Computed values

1. ScIn2AlO6 (R3), +1% uniaxial strain along [0001]: DFT (PBEsol) cell length a 5.253 Å, unit cell dimension c 14.10 Å, crystal density 5.878 g cm⁻³, ⟨dNN⟩ 1.986 Å, shortest Sc–X distance (X in the first shell) 2.039 Å, distance from Sc to its farthest first-shell neighbor 2.198 Å
2. Co₃NiSi₈ (I4/mmm, no. 139), (001) plane strained biaxially by -1%: DFT (PBE) cell length a 5.333 Å, unit cell dimension c 10.87 Å, crystal density 4.944 g cm⁻³, ⟨dNN⟩ 2.319 Å, shortest Co–X distance (X in the first shell) 2.317 Å, distance from Co to its farthest first-shell neighbor 2.320 Å